First-principles data

formula & symmetry & functional & calculated direct band gap [eV] \\
\hline
Na2Se3U & C2/m, #12 & HSE06 & 2.20 \\